Calculated properties

Pt5Cu (C2/m), (110) surface, 10.7 Å film / r2SCAN+SOC / density of states within about 0.2 eV of the Fermi energy: 1.133 states/eV per atom